Compound & Symmetry & Method & Cell volume per atom [Å³ per atom] \\
\hline
LaYCu2O6 & R32 & DFT (PBEsol) & 11 \\
Cu2GaZn3 & P-4m2 & WC & 15 \\